Computed values

Nb4AlN3 in P63/mmc by r2SCAN meta-GGA -> electronic density of states near the Fermi level (within about 0.4 eV) 0.421 states/eV per atom